Calculated properties

| compound | space group | system | functional | E_surf [J m⁻²] |
|---|---|---|---|---|
| Co3Pd | Imm2 | (100) surface, 6.4 Å film | MEAM (force field) | 2.16 |